potassium tantalum oxide (No. 221), -0.75% (110) biaxial strain by DFT (PBEsol) -> lowest optical phonon at the zone centre (negative if imaginary) 78.71 cm⁻¹
AgHg₂GaTe₄ (No. 121), +2.4% (001) biaxial strain by r2SCAN meta-GGA -> lattice constant a 6.618 Å, lattice constant c 12.23 Å, density 6.750 g/cm³, mean distance to the nearest neighbour 2.726 Å, shortest distance from Te to its first shell of neighbours 2.654 Å, longest distance from Te to its first shell of neighbours 2.853 Å
RhPt₂Cu (No. 47), cell parameters taken from CoPt₂Cu by HSE06 hybrid DFT -> density of states within about 0.2 eV of the Fermi level 0.714 states/eV per atom, mean Fermi velocity 3.656 10⁵ m/s
CuNi₂Al₃ (No. 123) by DFT (PBEsol) (remark: without LO-TO splitting) -> highest zone-center phonon frequency 363 cm⁻¹
SrCuYSe₃ (No. 11) by DFT (PBEsol) -> volume 24.4 Å³ per atom
Cs₃YNb₂O₈ (No. 164) by r2SCAN meta-GGA (remark: doubtful) -> hole mass (harmonic mean over directions) 3.349 m_e
Ti₁₀PbSi (No. 12) by DFT (PBEsol) (remark: doubtful: it relaxed to a cell whose proportions differ from the given one's by over 8%) -> volume 16.6 Å³ per atom
V₂RhC (No. 194) by r2SCAN meta-GGA -> density of states within about 0.2 eV of the Fermi level 0.737 states/eV per atom
PdPtTe₁₀ (No. 2) by PET-OMat-S (machine-learned potential) (remark: doubtful) -> energy of mixing from PtTe5 and PdTe5 in the C2/m structure 0.346 meV/atom
CuSc₄AlTe₈ (No. 111) by DFT (PBEsol) -> formation energy -0.67 eV per atom
Fr₂MnI₄Cl₂ (No. 139) by LAK (remark: doubtful: it includes the strain energy of another functional's geometry) -> energy of mixing from Fr2MnCl6 and Fr2MnI6 in the Fm-3m structure 10.80 meV/atom
ordered Ga₀.₂Al₀.₈N (No. 87) by WC (remark: doubtful: it includes the strain energy of another functional's geometry) -> formation energy -1.29 eV per atom
Cu₂CdSnSe₃Te (No. 8) by BEEF-vdW -> theoretical band gap 0.00 eV
TaW₃Ag₂ (No. 65) by r2SCAN meta-GGA -> volume 16.6 Å³ per atom
Rb₂LiScF₆ (No. 225) by DFT (PBEsol) -> theoretical band gap 6.88 eV
barium hexafluoroplumbate(IV) (No. 148), applied [11̄00]–[0001] shear of +4.5% by HSE06 hybrid DFT -> theoretical band gap 5.37 eV
lithium hexafluorotitanate (No. 162) by DFT (PBEsol) (remark: doubtful) -> hole mass (harmonic mean over directions) 2.133 m_e
Na₂TlAsSe₄ (No. 121) by DFT-LDA -> volume 26.7 Å³ per atom
Y₂ZrAg₃ (No. 164) by DFT-LDA -> theoretical band gap 0.00 eV
ScB₂C₂ (No. 140) by HSE06 hybrid DFT -> theoretical band gap 0.00 eV
ordered CdSe₀.₇₅S₀.₂₅ (No. 38) by DSH+SOC -> theoretical band gap 2.10 eV
ordered ScOBr₀.₅I₀.₅ (No. 99) by HSE06+D3(BJ) -> theoretical band gap 3.16 eV
RuAu₃ (No. 221) by DFT (PBEsol) -> theoretical band gap 0.00 eV
Lu₂GaTe (No. 166) by WC -> density of states within about 0.2 eV of the Fermi level 0.337 states/eV per atom, mean Fermi velocity 6.174 10⁵ m/s
Mg₆SO₃Se₂ (No. 1) by r2SCAN meta-GGA -> lattice constant a 6.189 Å, lattice constant b 6.218 Å, lattice constant c 6.414 Å, density 3.070 g/cm³, mean distance to the nearest neighbour 2.112 Å, shortest distance from S to its first shell of neighbours 2.368 Å
MnNiSi₄ (No. 123) by HSE06 hybrid DFT -> lowest optical phonon at the zone centre (negative if imaginary) 104.2 cm⁻¹
ordered HgSe₀.₂Te₀.₈ (No. 44) by r2SCAN0 -> theoretical smallest direct gap 0.368 eV
chalcopyrite ZnSnN2 (I-42d), +1% biaxial strain in the (001) plane by r2SCAN+D3(BJ) -> volume 13.4 Å³ per atom
ScNb₂B₆ (No. 191) by DFT (PBEsol) (remark: without LO-TO splitting) -> highest zone-center phonon frequency 833 cm⁻¹
ordered In₀.₅Ga₀.₅P₀.₅Sb₀.₅ (No. 160) by r2SCAN meta-GGA (remark: without LO-TO splitting) -> highest zone-center phonon frequency 319 cm⁻¹
CaIn2PbBr6 (R3), +3% uniaxial strain along [0001] by r2SCAN meta-GGA -> lowest optical phonon at the zone centre (negative if imaginary) 32.48 cm⁻¹, mean electronic relative permittivity 3.951, long-wavelength refractive index (mean over directions) 1.988, birefringence (extraordinary less ordinary index) -0.023
RbAuH₂ (No. 166) by DFT (PBEsol) -> volume 24.2 Å³ per atom